DFT results

At the a mean-field microkinetic model on r²SCAN+rVV10//rev-vdW-DF2 (worse than guessing on published processes) level, thermal ALD of Ir on Ir(111) from Ir(CH2CHCHCH2)Cp, then H2 (doses: 10 Pa for 2 s then 100 Pa for 10 s, with 5 s purges) (remark: this model missed its lab check; the model has no sink for the precursor's carbon, so any that stays limits growth; no growth of Ir; that may be false, as this functional puts deposition too far uphill; not yet steady) shows a net Ir growth per cycle (200 °C) of 0.0096 atoms/nm².